Task: estimate the DFT-r2SCAN result for Fd-3m Si_(1−x)Pb_x with x = 0.781% (3.9×10²⁰ substitutional Pb atoms per cm³) (periodic dopants in the neutral charge state, lattice vectors of the r2SCAN-relaxed undoped host, spin-orbit effects omitted) (remark: not checked against measurements).
Answer: electron–dopant scattering potential (rms matrix element × cell volume) for states 0.58 Å⁻¹ apart and 0.04 eV from the band edge 28 eV Å³

Q: What does TASK on r2SCAN geometries give for heavily As-doped Si3Ge (P-4m2) with 1.04% substitution on the Si sublattice (3.8×10²⁰ cm⁻³) (ordered alloy, neutral dopants (periodic supercell), site neighbored by 2 Si and 2 Ge, pristine r2SCAN lattice, site symmetry mm2, spin-orbit coupling excluded) (remark: not checked against measurements; another form is close in energy, and other methods may prefer it)?
A: The electron–dopant scattering potential (rms matrix element × cell volume) for states 0.57 Å⁻¹ apart and 0.21 eV from the band edge is 19 eV Å³.

Q: What does DFT-r2SCAN give for H-doped cubic SrTiO3 (Pm-3m) with 2.08% of the O sites substituted (1.0×10²¹ cm⁻³) (periodic dopants in the neutral charge state, lattice vectors of the r2SCAN-relaxed undoped host, spin-orbit effects omitted) (remark: not checked against measurements)?
A: The electron–dopant scattering potential (rms matrix element × cell volume) for states 0.80 Å⁻¹ apart and 0.09 eV from the band edge is 2 eV Å³.

Q: What does TASK on r2SCAN geometries give for the R3m phase of InGaZnO4 with antimony impurities occupying 4% of the zinc lattice sites (4.9×10²⁰ per cm³) (crystal with separate Ga and Zn layers, neutral dopants in a periodic supercell, undoped r2SCAN lattice parameters, C_s site symmetry, without SOC) (remark: not checked against measurements)?
A: The electron–dopant scattering potential (rms matrix element × cell volume) for states 0.50 Å⁻¹ apart and 0.80 eV from the band edge is 130 eV Å³.